DFT results

According to r2SCAN+rVV10//rev-vdW-DF2, the reaction Me-amd* → CH3CNCH3* + CH3N* on Ru/Si-terminated CsCl-type RuSi(110) (Me-amd: N,N'-dimethylacetamidinate) (remark: the same calculation in rev-vdW-DF2 missed its lab check) has an activation barrier from the adsorbed reactant of 1.29 eV.

According to LDA, a NaCl-type SrO–BaO superlattice with (001) orientation (repeating sequence of 1 then 1 cation planes, unstressed cell) (remark: not checked against measurements) has an energy relative to 0.5 rock-salt SrO + 0.5 rock-salt BaO of 99.8 meV per formula unit.

At the harmonic transition-state theory on optB88-vdW//rev-vdW-DF2 level, the reaction WO2F* → WOF* + O* on W(110) (remark: the same calculation in rev-vdW-DF2 missed its lab check on barriers) shows a log10 of the forward rate constant in s⁻¹ (200 °C) of 12.0, a log10 of the forward rate constant in s⁻¹ (300 °C) of 12.2, a log10 of the forward rate constant in s⁻¹ (400 °C) of 12.3 and a log10 of the backward rate constant in s⁻¹ (300 °C, per site at unit coverages) of 6.1.

According to r2SCAN, the F-43m SiGe host with aluminum incorporated at 3.12% of the silicon lattice positions (7.3×10²⁰ cm⁻³) (ordered alloy supercell, periodic charge-neutral doping, pristine r2SCAN lattice constants) (remark: the same calculation in HSE06 missed its lab check) has a change from spin-orbit coupling in the optical effective mass (undoped host with as many holes in rigid bands) of 8 %.

At the HSE06 on r2SCAN+rVV10 geometries level, monolayer α-In$_{2}$Se$_{3}$ (tetrahedral side up) atop monolayer α-In$_{2}$Se$_{3}$ (tetrahedral side down) in the AbBcA BaCcB arrangement (biaxial strain of +2%, stacking sequence read from the bottom up, capital letters denote anions) (remark: not checked against measurements) shows a mean electrostatic potential at the upper layer's atoms minus the lower's of 9.9 mV.

At the r2SCAN level, an O atom (bonded to 3 In and 1 Ga; to 3 In and 1 Zn without the defect; 3.89 Å from the defect) at an O vacancy holding one H (charge -1; as H on metal; the missing O was bonded to 1 In, 1 Ga and 2 Zn; nearest metals Zn at 2.1 Å, In at 2.3 Å, Zn at 2.3 Å, Ga at 2.5 Å and Ga at 3.4 Å) in amorphous In-Ga-Zn-O (In:Ga:Zn = 1:1:2) (remark: such values missed their lab check; a learned potential made the glass; metals trap two of the electrons, and in HSE06 such forms are almost never as stable as charge +1; includes a lasting rearrangement of the glass) shows a quadrupole coupling C_Q of ¹⁷O of 2.47 MHz and a field-gradient asymmetry η of 0.41.

At the optB88-vdW//r2SCAN+rVV10 level, the reaction [C4H9O3P]H* + Mo(NtBu)2(NMe2)2 → [C4H9O3P]Mo(NtBu)2(NMe2)* + HNMe2 (Mo(NtBu)2(NMe2)2 = bis(tert-butylimido)bis(dimethylamido)molybdenum) at a full inhibitor layer of butylphosphonic acid (bound by BuPO3H2 → PC4H10O3* + ½ H2; 5.6 per nm²), less one molecule per cell, on clean TiN(100) surface (1.78 nm² surface unit cell) (remark: not checked against measurements; from a constrained structure, not a true saddle) shows a transition-state energy (relative to the separated reactants) of 3.60 eV and an activation barrier (from the adsorbed state) of 4.66 eV.

According to r2SCAN, the perfect screw dislocation in BAs (F-43m) (Burgers vector 1/2⟨110⟩, line along ⟨110⟩, core structure: glide set, reconstructed with a double period, dipole array with cores 17 Å apart) (remark: not checked against measurements) has a shortest B-As bond (at the core) of 1.99 Å, a longest B-As bond (at the core) of 2.26 Å, a As-As bond length (at the core) of 2.76 Å and a B-B bond length (at the core) of 1.85 Å.

According to rev-vdW-DF2, a layer of adsorbed OH on silicon-terminated TaSi$_{2}$ (10$\bar{1}$2) (1.53 nm² surface supercell) (remark: not checked against measurements) has a mean formation energy per adsorbate (0.7 per nm², against H2O(g) and H2(g)) of -1.17 eV and a mean formation energy per adsorbate (2.0 per nm², against H2O(g) and H2(g)) of -1.16 eV.

According to r2SCAN with half a core hole, an O atom (neighbours Zn at 1.97 Å (which has 4 O), Zn at 2.08 Å (4 O), In at 2.11 Å (5 O)) in amorphous In-Ga-Zn oxide (In:Ga:Zn = 1:3:6) (defect-free, quenched sample 3, 1 eV broadening, energy scale calibrated to ZnO's measured peak) (remark: such values missed their lab check; a learned potential made the glass) has a peak energy of the O K-edge absorption (5th of 5 peaks) of 542.1 eV.

At the ωB97M-V//ωB97X-D3(BJ) level, the gas-phase dissociative electron attachment e⁻ + As(OMe) → As + OCH3⁻ (remark: not checked against measurements) shows a thermochemical threshold energy at 0 K of 1.22 eV.

At the DD-RSH-CAM level, a Ru-on-Sr substitution in cubic TiSrO$_{3}$ (Pm$\bar{3}$m, No. 221) (remark: a further charge may be stable) shows a highest stable charge of 4 e.

At the RPBE on rescaled PBEsol geometries level, brittle cleavage on a (0001) plane containing an interstitial nitrogen layer in Co (P6$_{3}$/mmc, No. 194) (nitrogen sheet concentration 4.78/nm², equivalent to 1 in every 4 primitive planar cells, neutral supercell, split at an interlayer distance of 1.98 Å) (remark: not checked against measurements) shows a change in the relaxed work of separation per N atom (its segregation energy from the crystal to the new surface, negative if it embrittles) of -1.05 eV, a relative change in the relaxed work of separation (from the pure crystal's) of -20.1 % and a relaxed work of separation (both faces together) of 3.03 J/m².

According to HSE06, a La-on-B substitution in zincblende BP (F$\bar{4}$3m, No. 216) (remark: not converged with the cell's size; less sure for a partly filled d or f shell) has a transition level above valence band (+1/0) of 0.55 eV and a transition level below conduction band (+1/0) of 1.41 eV.

According to r2SCAN-D4//ωB97X-D3(BJ), the gas-phase dissociative ionization e⁻ + SiCl3(NEt2) → SiCl2(NEt2)⁺ + Cl + 2 e⁻ (remark: not checked against measurements) has a thermochemical threshold energy at 0 K of 11.20 eV.

According to DD-RSH-CAM, the Ag interstitial in Al$_{7}$InN$_{8}$ (Cm, No. 8) (chemically ordered alloy) (remark: a lower state may be missing; less sure for a partly filled d or f shell; this method missed its lab check) has a transition level above valence band (+2/+1) of 0.79 eV, a transition level below conduction band (+2/+1) of 4.43 eV, a transition level above valence band (+1/-1) of 5.04 eV and a transition level below conduction band (+1/-1) of 0.18 eV.